First-principles data

* SICl in P1, on the lattice of SeICl: evGW0@r²SCAN calculated min. direct gap 3.416 eV